DFT results

crystal & method & stiffness matrix element C33 [GPa] & stiffness matrix element C44 [GPa] & stiffness matrix element C66 [GPa] \\
\hline
infinite-layer LaNiO2 & r2SCAN+rVV10 & 265 & 50.6 & 91.1 \\